Simulation summary

- hexagonal lanthanum oxide (P-3m1), F–vacancy defect pair (F_O–V_O), charge -2, spin 3/2, on the O site with 6 La at a mean 2.73 Å and the O site with 4 La at a mean 2.39 Å, about Cs symmetry, nucleus: La with 5 O at 2.35 to 3.02 Å and 1 F at 2.91 Å, with the most spin, mean of 2 alike: PBEsol on HSE06 geometries (remark: hardly checked against measurements for such a metal; the ground state is unsure; the orbital term is left out, and may be large; the isotropic part lacks core polarization) ¹³⁹La Fermi contact hyperfine coupling 37.1 MHz, lanthanum-139 axial hyperfine parameter b (with A∥ = a + 2b) 2.50 MHz